DFT results

## LiBaPmSe₃ (space group P2₁/m)
r2SCAN+rVV10 results
nearest-neighbour Li–Se distance: 2.52 Å
nearest-neighbour Pm–Se distance: 2.90 Å
nearest-neighbour Ba–Se distance: 3.30 Å

## NbIrGa (space group P6̄m2)
r²SCAN results
number of electrons in occupied 4d states per Nb atom: 4.2
E_F-referenced center of mass of the occupied Nb 4d partial DOS: -2.61 eV
number of electrons in occupied 5d states per Ir atom: 7.9
E_F-referenced center of mass of the occupied Ir 5d partial DOS: -3.22 eV
number of electrons in occupied 4s states per Ga atom: 1.1
E_F-referenced center of mass of the occupied Ga 4s partial DOS: -7.26 eV